A Ga atom (bonded to 4 O; 3.85 Å from the defect) at an O vacancy with one H 2.2 Å away (charge -1; as H on metal; the missing O was bonded to 4 In; the metals nearest to the vacant site are In at 1.8 Å, In at 2.0 Å, In at 2.4 Å, In at 2.6 Å and In at 3.7 Å) in amorphous In-Ga-Zn oxide (In:Ga:Zn = 3:1:1) was studied in r2SCAN meta-GGA (remark: such values missed their lab check; a learned potential made the glass; it may ionize in a larger cell; metals trap two of the electrons, and in HSE06 such forms are almost never as stable as charge +1), where its NQCC C_Q for Ga-71 equals 22.8 MHz and its asymmetry parameter of the nuclear quadrupole interaction equals 0.70.
Within ωB97M-V//r²SCAN+rVV10, the reaction WF5* → WF4* + F* (further dissociation; following WF6 → WF5* + F*; the grafted W is bonded to one O of the surface) on clean w-ZnO(10-10) (slab model with a 1.34 nm² lateral cell) (remark: not checked against measurements; the initial surface has a lower form) is found to have a reaction energy of 0.01 eV and a reaction energy for forming the product at the most favourable site found of -1.43 eV.
Within r²SCAN-D4/SMD//B3LYP-D4, the aqueous oxidation of the Si-H bond of Si-H on the dimer of a nine-atom cage cut from Si(100) and capped with H (a cluster model of silicon) by H2O2 with NH3 (multi-step oxidation pathway, 3 extra explicit waters, 1 mol L⁻¹ pre-associated etchant) (remark: this method missed its lab check) is found to have a ΔG‡(25 °C, largest rise from reactants or any earlier minimum) of 64.5 kJ/mol and a log₁₀(k_TST/s⁻¹) per bond (25 °C, [preassociated etchant] = 1 M) of 1.5.
Within r²SCAN ΔSCF on r²SCAN+rVV10 geometries, a C atom (in C6H18N3Ti; bonded to 3 H and N; one of 6 alike) of the adsorbed product of the step O-H* + Ti(NMe2)4 → O-Ti(NMe2)3* + HNMe2 on Si0.5Ge0.5(100), with OH on each dimer's Si and H on its Ge, on alternate sides of the row (coverage 0.82 per nm²) (remark: its lab check passed, but had no case like this; one random arrangement of the alloy; the product may have lower forms) is found to have an E_B(C 1s) (adsorbate-free surface E_vac = 0, calibrated to one experimental line) of 290.11 eV.
An ordered monolayer of the sulfonic acid C12H26O3S (R-SO3H → RSO3* + H*, R = dodecyl, H* on a surface anion) on adsorbate-free GaN(10-10) (molecular coverage 3.04 nm⁻², 1 per periodic cell) was studied in rev-vdW-DF2, where its gauche defect count of the molecular tails equals 0 per cell, its ⟨N_bonds⟩ (molecule–surface) equals 2 per molecule and its average O–Ga bond length (molecule–surface) equals 2.00 Å.
The 11 O atoms (those within 4 Å of the defect) at interstitial H (charge -1; as H on metal; nearest metals In at 1.9 Å, In at 2.5 Å, In at 2.5 Å, Zn at 2.5 Å and Ga at 2.7 Å) in In-Ga-Zn oxide (amorphous, 2:1:3 metal atomic ratio) was studied in r2SCAN meta-GGA (remark: not checked against measurements; a learned potential made the glass; usually not the lowest form at this charge; without the cell's charged background, about 0.2 eV higher per unit of positive charge), where its site-averaged initial-state O 1s CLBE shift relative to the same sites without the defect equals -0.21 eV.
A Ga atom (neighbours O at 1.82, 1.82, 1.85 and 1.87 Å; nearest metal Ga at 3.15 Å) in In-Ga-Zn oxide (amorphous, 3:2:1 metal atomic ratio) (non-defective cell, melt-quench realization 6) was studied in LAK ΔSCF on r²SCAN geometries (remark: not checked against measurements; a learned potential made the glass), where its Ga 2p chemical shift in binding energy, referenced to the average of all Ga sites in the defect-free film equals -0.24 eV.
Vanadium (V, which isn't a vacancy) on Mg's site in MgO (Fm-3m) (charge +1, spin 1, about D4h symmetry, nucleus: O with 1 V at 2.08 Å and 5 Mg at 2.11 to 2.14 Å, 2.08 Å from the atom with the most spin, mean of 2 alike) was studied in r²SCAN on HSE06 geometries (remark: in a test radical the isotropic part was over 25% off the all-electron value), where its ¹⁷O isotropic hyperfine coupling constant equals -2.26 MHz and its ¹⁷O anisotropic HFCC A_aniso (A∥ = A_iso + 2A_aniso) equals 1.40 MHz.
the reaction Al(CH3)3* → Al(CH3)2* + CH3* on Al-terminated RuAl(100) precovered with 1.9 chd per nm² (1.61 nm² cell, chd: 1,3-cyclohexadiene) was studied in r²SCAN+rVV10//rev-vdW-DF2 (remark: the same calculation in rev-vdW-DF2 missed its lab check on clean surfaces' barriers; the program warned about an electronic state), where its activation energy of the reverse reaction from the separately adsorbed products equals 0.75 eV.
niobium cluster containing 6 atoms on alpha-cristobalite SiO2(101), single silanol density 4.9 per nm² (most stable isomer not lying flat on the surface) was studied in r²SCAN+rVV10, where its minimum intra-cluster Nb-Nb bond length equals 2.40 Å, its nearest-neighbour distance to surface O equals 2.20 Å, its Bader charge transfer from the cluster to the support (positive when the cluster loses electrons) equals 1.19 e, its cluster-projected net spin moment, Hirshfeld scheme equals 0.0 Bohr magnetons and its cluster–support adhesion energy, E_adh (gas-phase cluster fixed in the adsorbed geometry as reference, positive for binding) equals 3.43 eV.
MoF5 on CH3-precovered Mo(110) (7.1 CH3/nm²) (slab area 1.12 × 10⁻¹⁴ cm² per cell) was studied in rev-vdW-DF2 (remark: this method missed its lab check on clean surfaces; the layer rearranges into a higher form than its reference, and a lower one may exist; an adsorbed state may be short-lived; it may split as it lands), where its shift in adsorption energy vs. the clean surface (positive if weaker) equals 1.39 eV.
Within BEEF-vdW on rev-vdW-DF2 geometries, an ordered monolayer of the amine C12H27N (R-NH2 → RNH2*, R = dodecyl) on clean Pt(111) single-crystal surface (molecular coverage 4.28 nm⁻², 2 per periodic cell) (remark: not checked against measurements) is found to have a monolayer formation energy per molecule from the uncoated substrate and the vapor (negative values favorable) of -1.23 eV and a substrate workfunction (WF) before SAM deposition of 5.92 eV.
Within HSE06 ΔSCF on r²SCAN geometries, a Zn atom (neighbours O at 1.92, 1.94 and 1.95 Å; H at 1.65 Å; nearest metal In at 2.90 Å; 1.65 Å from the defect) at an O vacancy holding one H (charge +1; as H on metal; the missing O was bonded to 3 In and 1 Zn; nearest metals Zn at 1.8 Å, In at 2.2 Å, In at 2.3 Å, In at 2.8 Å and In at 2.9 Å) in amorphous InZnO_x (In/Zn = 1/1) (remark: not checked against measurements; a learned potential made the glass; without the cell's charged background, about 0.2 eV higher per unit of positive charge) is found to have a Zn 2p chemical shift in binding energy, referenced to the average of all Zn sites in the defect-free film of 0.50 eV.
Within HSE06 on r²SCAN geometries, an O atom (bonded to 1 In, 2 Ga and 1 Zn at 1.85 to 2.22 Å) in In-Ga-Zn oxide (amorphous, 1:4:1 metal atomic ratio) (non-defective cell, melt-quench realization 5) (remark: such values missed their lab check; a learned potential made the glass) is found to have a ¹⁷O C_Q of 3.53 MHz.
a freestanding ZrO2 membrane with (-111) faces and 6 cation layers, derived from the monoclinic P21/c polymorph (with 2 H2O taken up on each face, doped with 2 N for O and 1 O vacancy per 44 Å² cell, dopants in the outermost cation layer) was studied in r²SCAN on r²SCAN+rVV10 geometries (remark: the same calculation in r2SCAN+rVV10 missed its lab check), where its ΔE_seg referenced to the centre of the slab (negative favours segregation) equals -2.027 eV per N.
Within PBEsol ΔSCF on r²SCAN+rVV10 geometries, a C atom (in C9H21O3Ti; bonded to 3 H and C; one of 6 alike) of the adsorbed product of the step O-H* + Ti(OiPr)4 → O-Ti(OiPr)3* + iPrOH on amorphous HfO2 surface with OH at an areal density of 6.7 nm⁻² (coverage 0.84 × 10¹⁴ cm⁻²) (remark: its lab check passed, but had no case like this; one small patch, and a learned potential made the glass; the product may have lower forms) is found to have an E_B(C 1s) (adsorbate-free surface E_vac = 0, calibrated to one experimental line) of 289.42 eV.
The W interstitial in Al7N8Sc (Cm, No. 8) (alloy with an ordered atomic arrangement) was studied in HSE06 hybrid DFT (remark: a lower state may be missing; a further charge may be stable; this method missed its lab check), where its lower limit of the stable charge states equals -2 e.
Within harmonic transition-state theory on optB88-vdW//rev-vdW-DF2, the reaction Cu(iPr-amd)* → Cu(CH3CH(CH2)NC(CH3)NCH(CH3)CH3)* + H* on Al-terminated θ-CuAl2(001) precovered with 16.4 H per nm² (1.83 nm² cell, iPr-amd: N,N'-diisopropylacetamidinate) (remark: the same calculation in rev-vdW-DF2 missed its lab check on clean surfaces' barriers; the surface itself rearranges; the layer rearranges into a higher form than its reference, and a lower one may exist; may include a further rebuilding of the surface; any barrier to entering the layer is left out; may be too fast, as any rise to the separated fragments isn't counted) is found to have a log10 of the probability of reaction per impinging gas molecule at 300 °C, provided the layer does not block it of 0.0.
Ni(dmap)2 adsorbed on Ni/Si-terminated NiSi(111) precovered with 13.0 Si per nm² (1.54 nm² cell, dmap: 1-dimethylamino-2-propoxide) was studied in rev-vdW-DF2 (remark: the search may have missed a lower arrangement of the layer), where its Bader charge on the adsorbate (net) equals -0.11 e, its work function change upon adsorption, ΔΦ equals -1.44 eV and its largest harmonic frequency of the adsorbed species equals 3069 cm⁻¹.
Within rev-vdW-DF2//r²SCAN+rVV10, the etch step FNO(g) → F (held as an anion, near the surface but with no covalent bond to it) + NO (near the surface, with no covalent bond to it), with none of the surface's bonds parted, where the NO is held as a cation (the first reaction of FNO near the Si-Si back bond of (*Si)2(*SiCl)SiCl) on Si(100)-(2×1), with one Cl on each dimer atom (1.18 nm² cell) (remark: r2SCAN+rVV10 missed its lab check on barriers; a lower path may exist; another bond may react more easily; the saddle may be that of another motion) is found to have an activation energy from the adsorbed state of 0.04 eV, an E(TS) − E(separated reactants) of -0.13 eV, a reverse activation barrier of 0.10 eV and an overall activation barrier ΔE‡ (largest uphill difference between any state and a subsequent one) of 0.04 eV.
Within optB88-vdW//rev-vdW-DF2, the reaction Ru(MeCp)2* → Ru(cyclo[C(CH2)CHCHCHCH])(MeCp)* + H* on Ru(0001) precovered with 7.5 CO per nm² (slab area 1.59 × 10⁻¹⁴ cm² per cell) (remark: the same calculation in rev-vdW-DF2 missed its lab check on clean surfaces' barriers) is found to have an activation barrier relative to the adsorbed reactant of 0.45 eV and a ΔE_TS relative to the clean surface (gas-phase reference for both) of -0.38 eV.
the reaction C2H5* + O* → CH3CH* + OH* on Ir(100) was studied in harmonic transition-state theory on RPBE//rev-vdW-DF2, where its log10 of the site-normalized forward rate constant in s⁻¹ at unit coverages, 200 °C equals 6.2, its log10 of the site-normalized forward rate constant in s⁻¹ at unit coverages, 300 °C equals 7.2, its log10 of the site-normalized forward rate constant in s⁻¹ at unit coverages, 400 °C equals 8.0 and its 300 °C reverse rate constant per site at unit coverages, log10(k/s⁻¹) equals 4.0.
gaseous RuF(CO) (name: carbonylfluororuthenium) was studied in binary-encounter-Bethe (BEB) theory on G0W0 levels//ωB97X-D3(BJ) (remark: not checked against measurements), where its maximum of the total ionization cross section σ_ion(E) for electron collisions equals 10.1 Å² and its position of the maximum in the electron ionisation cross-section equals 90 eV.
Within DFT (PBEsol), Y,V co-doped antipolar orthorhombic Pbca ZrO2 with 9.38% Y and 9.38% V on the cation sites (stress-free, Zr26Y3V3O64 SQS supercell, one configuration) (remark: not checked against measurements; the polar phase is strongly distorted) is found to have an energy relative to the polar orthorhombic Pca2_1 phase of 21.6 meV per formula unit.